DFT results

Crystal; System; Theory; Remark; Result
Re_6 on clean GaN(10-10); most stable cluster geometry obtained, surface reaction not included; r2SCAN+rVV10; "this method missed its lab check; a larger cell may hold a lower, longer shape; rests on an intact structure that is metastable against reacting with the surface; the flat form isn't level"; "Eb = [n E_adatom/slab − E_cluster/slab − (n − 1) E_slab]/n 2.28 eV; single-atom removal energy, referenced to an isolated adatom on the surface 3.65 eV; ΔE per atom relative to bulk metal 2.42 eV; Eb/n relative to isolated gas-phase atoms (positive = bound) 5.54 eV; dissociation energy into adsorbed 4-atom and 2-atom clusters 4.00 eV; dissociation energy into adsorbed 3-atom and 3-atom clusters 4.71 eV"
Pd_4 cluster on monolayer MoTe₂; most stable cluster geometry obtained, surface reaction not included; r2SCAN+rVV10; "this method missed its lab check; rests on an intact structure that is metastable against reacting with the surface"; "Eb = [n E_adatom/slab − E_cluster/slab − (n − 1) E_slab]/n 0.16 eV; single-atom removal energy, referenced to an isolated adatom on the surface 0.30 eV; Eb/n relative to isolated gas-phase atoms (positive = bound) 3.02 eV; dissociation energy into adsorbed 2-atom and 2-atom clusters 1.00 eV"
Al_6 on clean InP(110); most stable cluster geometry obtained, surface reaction not included; r2SCAN+rVV10; "this method missed its lab check; may include a change of the surface itself; the intact adatom is only metastable; rests on an intact structure that is metastable against reacting with the surface; the flat form isn't level"; "Eb = [n E_adatom/slab − E_cluster/slab − (n − 1) E_slab]/n 0.56 eV; single-atom removal energy, referenced to an isolated adatom on the surface 0.79 eV"
a 5-atom Re cluster on monolayer MoSe2; lowest form found, unreacted with the surface; PBEsol; "the same calculation in r2SCAN+rVV10 missed its lab check; rests on an intact structure that is metastable against reacting with the surface"; "Eb = [n E_adatom/slab − E_cluster/slab − (n − 1) E_slab]/n 3.28 eV; single-atom removal energy, referenced to an isolated adatom on the surface 4.41 eV; dissociation energy into adsorbed 3-atom and 2-atom clusters 5.59 eV"
4-atom Ti cluster on the β-Si₃N₄(10-10) surface terminated by 4.5 NH₂ and 4.5 NH per nm²; most stable cluster geometry obtained, surface reaction not included; r2SCAN+rVV10; "this method missed its lab check; may include a change of the surface itself; rests on an intact structure that is metastable against reacting with the surface"; "Eb = [n E_adatom/slab − E_cluster/slab − (n − 1) E_slab]/n 1.34 eV; single-atom removal energy, referenced to an isolated adatom on the surface 1.95 eV"
a 6-atom Re cluster on bare θ-TaN(0001), ending in Ta; lowest form found, unreacted with the surface; RPBE; "the same calculation in r2SCAN+rVV10 missed its lab check; a larger cell may hold a lower, longer shape"; "Eb = [n E_adatom/slab − E_cluster/slab − (n − 1) E_slab]/n 0.09 eV; single-atom removal energy, referenced to an isolated adatom on the surface 0.19 eV; ΔE per atom relative to bulk metal 0.71 eV; Eb/n relative to isolated gas-phase atoms (positive = bound) 6.34 eV; dissociation energy into adsorbed 4-atom and 2-atom clusters 0.44 eV; dissociation energy into adsorbed 3-atom and 3-atom clusters 0.68 eV"
Ti_3 cluster on monolayer WS₂; most stable cluster geometry obtained, surface reaction not included; r2SCAN+rVV10; "this method missed its lab check; the intact adatom is only metastable; rests on an intact structure that is metastable against reacting with the surface"; "Eb = [n E_adatom/slab − E_cluster/slab − (n − 1) E_slab]/n 1.28 eV; single-atom removal energy, referenced to an isolated adatom on the surface 2.71 eV"
In_3 cluster on α-cristobalite SiO₂(101) (2.4 OSiMe3/nm², 2.4 OH/nm²); most stable cluster geometry obtained, surface reaction not included; r2SCAN+rVV10; "this method missed its lab check; an atom lies within the surface; may include a change of the surface itself"; "Eb = [n E_adatom/slab − E_cluster/slab − (n − 1) E_slab]/n 0.60 eV; single-atom removal energy, referenced to an isolated adatom on the surface 1.17 eV"
4-atom iridium nucleus on the clean monoclinic WO₃(001) surface; most stable cluster geometry obtained, surface reaction not included; PBEsol; "the same calculation in r2SCAN+rVV10 missed its lab check; an atom lies within the surface"; "Eb = [n E_adatom/slab − E_cluster/slab − (n − 1) E_slab]/n 1.07 eV; single-atom removal energy, referenced to an isolated adatom on the surface 2.37 eV"
Nb_4 on clean AlN(10-10); most stable cluster geometry obtained, surface reaction not included; rev-vdW-DF2; "the same calculation in r2SCAN+rVV10 missed its lab check; the flat form isn't level"; "Eb = [n E_adatom/slab − E_cluster/slab − (n − 1) E_slab]/n 1.44 eV; single-atom removal energy, referenced to an isolated adatom on the surface 1.87 eV; ΔE per atom relative to bulk metal 1.73 eV; dissociation energy into adsorbed 2-atom and 2-atom clusters 2.97 eV"
a 6-atom Sn cluster on Si(111), with one H on each top Si atom; lowest form found, unreacted with the surface; r2SCAN+rVV10; "this method missed its lab check; the intact adatom is only metastable"; Eb = [n E_adatom/slab − E_cluster/slab − (n − 1) E_slab]/n 1.95 eV
a 2-atom Zn cluster on Ru(0001), with a full layer of H in fcc hollows; lowest form found, unreacted with the surface; r2SCAN+rVV10; this method missed its lab check; "Eb = [n E_adatom/slab − E_cluster/slab − (n − 1) E_slab]/n 0.35 eV; single-atom removal energy, referenced to an isolated adatom on the surface 0.69 eV; ΔE per atom relative to bulk metal 0.64 eV; Eb/n relative to isolated gas-phase atoms (positive = bound) 1.05 eV"
Rh_4 on clean IrO₂(110); most stable cluster geometry obtained, surface reaction not included; PBEsol; "the same calculation in r2SCAN+rVV10 missed its lab check; may include a change of the surface itself; the thin slab distorts"; "Eb = [n E_adatom/slab − E_cluster/slab − (n − 1) E_slab]/n 1.07 eV; single-atom removal energy, referenced to an isolated adatom on the surface 2.03 eV; ΔE per atom relative to bulk metal 1.33 eV; Eb/n relative to isolated gas-phase atoms (positive = bound) 5.35 eV; dissociation energy into adsorbed 2-atom and 2-atom clusters 1.35 eV"
In_3 on clean RuO₂(110); most stable cluster geometry obtained, surface reaction not included; PBEsol; "the same calculation in r2SCAN+rVV10 missed its lab check; the slab's magnetism may be an artefact"; "Eb = [n E_adatom/slab − E_cluster/slab − (n − 1) E_slab]/n -0.02 eV; single-atom removal energy, referenced to an isolated adatom on the surface -0.10 eV; Eb/n relative to isolated gas-phase atoms (positive = bound) 3.06 eV"
supported 2-atom Nb cluster on adsorbate-free C54-TiSi₂(001); lowest-energy configuration found, surface reaction allowed; PBEsol; "the same calculation in r2SCAN+rVV10 missed its lab check; may include a change of the surface itself; it reacts with the surface, and a lower structure may well be missing; the thin slab distorts; the surface is metastable, as it has a lower form"; "Eb = [n E_adatom/slab − E_cluster/slab − (n − 1) E_slab]/n -1.33 eV; ΔE per atom relative to bulk metal 0.35 eV"
a 5-atom Fe cluster on bare TaC(100); lowest form found, unreacted with the surface; r2SCAN+rVV10; "this method missed its lab check; its magnetic state differs between methods"; "Eb = [n E_adatom/slab − E_cluster/slab − (n − 1) E_slab]/n 0.73 eV; single-atom removal energy, referenced to an isolated adatom on the surface 0.77 eV; ΔE per atom relative to bulk metal 0.97 eV; Eb/n relative to isolated gas-phase atoms (positive = bound) 3.92 eV; dissociation energy into adsorbed 3-atom and 2-atom clusters 1.47 eV"
a 4-atom Nb cluster on Ti(0001); lowest form found, unreacted with the surface; r2SCAN+rVV10; "this method missed its lab check; the slab's magnetism may be an artefact"; "Eb = [n E_adatom/slab − E_cluster/slab − (n − 1) E_slab]/n 0.69 eV; single-atom removal energy, referenced to an isolated adatom on the surface 1.01 eV; ΔE per atom relative to bulk metal 0.88 eV; Eb/n relative to isolated gas-phase atoms (positive = bound) 5.88 eV; dissociation energy into adsorbed 2-atom and 2-atom clusters 1.38 eV"
supported Mg cluster (3 atoms) on clean TiO₂(110) in the rutile structure; most stable cluster geometry obtained, surface reaction not included; r2SCAN+rVV10; "this method missed its lab check; depends on the slab's thickness"; "Eb = [n E_adatom/slab − E_cluster/slab − (n − 1) E_slab]/n -0.03 eV; single-atom removal energy, referenced to an isolated adatom on the surface -0.23 eV; ΔE per atom relative to bulk metal -0.63 eV; Eb/n relative to isolated gas-phase atoms (positive = bound) 2.44 eV"
Sn3/MoS₂ monolayer, freestanding, with 1 in 16 top S atoms vacant; most stable cluster geometry obtained, surface reaction not included; r2SCAN+rVV10; "this method missed its lab check; each separated part has a vacancy of its own; the flat form isn't level"; "Eb = [n E_adatom/slab − E_cluster/slab − (n − 1) E_slab]/n -0.52 eV; single-atom removal energy, referenced to an isolated adatom on the surface -0.90 eV"
3-atom magnesium nucleus on the clean monoclinic HfO₂(-111) surface; most stable cluster geometry obtained, surface reaction not included; PBEsol; "the same calculation in r2SCAN+rVV10 missed its lab check; rests on an intact structure that is metastable against reacting with the surface"; "Eb = [n E_adatom/slab − E_cluster/slab − (n − 1) E_slab]/n 0.27 eV; single-atom removal energy, referenced to an isolated adatom on the surface 0.74 eV"
In_4/1T-PtSe₂ (monolayer); most stable cluster geometry obtained, surface reaction not included; r2SCAN+rVV10; this method missed its lab check; "Eb = [n E_adatom/slab − E_cluster/slab − (n − 1) E_slab]/n 0.16 eV; single-atom removal energy, referenced to an isolated adatom on the surface 0.41 eV; Eb/n relative to isolated gas-phase atoms (positive = bound) 1.98 eV; dissociation energy into adsorbed 2-atom and 2-atom clusters 0.61 eV"
Ti_2 cluster on TiN(111) with NH at 100% of the next-layer N sites; lowest-energy configuration found, surface reaction allowed; RPBE; "the same calculation in r2SCAN+rVV10 missed its lab check; it reacts with the surface, and a lower structure may well be missing; an idealized termination"; "Eb = [n E_adatom/slab − E_cluster/slab − (n − 1) E_slab]/n -0.16 eV; ΔE per atom relative to bulk metal -0.74 eV"
a 3-atom Mo cluster on W(110), with half a layer of O in threefold hollows (2×1); lowest form found, including any reaction with the surface; r2SCAN+rVV10; "this method missed its lab check; it reacts with the surface, and a lower structure may well be missing"; Eb = [n E_adatom/slab − E_cluster/slab − (n − 1) E_slab]/n 1.24 eV
Pd_6 on clean ZrN(100); most stable cluster geometry obtained, surface reaction not included; r2SCAN+rVV10; this method missed its lab check; "Eb = [n E_adatom/slab − E_cluster/slab − (n − 1) E_slab]/n 0.50 eV; Eb/n relative to isolated gas-phase atoms (positive = bound) 3.98 eV; dissociation energy into adsorbed 4-atom and 2-atom clusters 0.84 eV; dissociation energy into adsorbed 3-atom and 3-atom clusters 1.20 eV"